Calculated properties

With rev-vdW-DF2, we obtain for CH3CH2C adsorbed on Al/Cu-terminated η2-CuAl(001) (axes b < c < a) a shortest C-Al distance (adsorbate C, surface Al) of 1.96 Å, a shortest C-Cu distance (adsorbate C, surface Cu) of 2.19 Å, an intra-adsorbate C–C bond length of 1.53 Å and a longest carbon-hydrogen bond length in the adsorbate of 1.11 Å. Calculations on a defect pair of Cr at an interstitial site and substitutional Au in elemental silicon (Si) (charge 0, spin 3/2, about C3v symmetry, nucleus: Si with 4 Si at 2.32 to 2.42 Å and 1 Cr at 2.51 Å, 2.51 Å from the atom with the most spin, mean of 3 alike) with DD-PBE0 on HSE06 geometries (remark: may be spin-contaminated; sensitive to the k-mesh; the isotropic part lacks core polarization) yield an isotropic hyperfine constant a(²⁹Si) of 9.09 MHz and an axial component b of the ²⁹Si hyperfine tensor (A∥ = a + 2b) of 1.57 MHz.